DFT results

* Pb2SnTeSe2 [Cm, #8]: r2SCAN volume 31.0 Å^3/atom